ZrO2:Sn (6.25 cat%) in the monoclinic P21/c phase, in-plane cell vectors of the polar phase's (001) plane scaled by +2% biaxial strain, own orientation of lowest energy, one special quasi-random Zr30Sn2O64 cell by r²SCAN+rVV10 => effective coordination of Sn atoms 6.2, average length of bonds to Sn 2.096 Å, effective coordination of Zr atoms 6.6, average length of bonds to Zr 2.139 Å, effective coordination of O atoms 3.4, average length of bonds to O 2.139 Å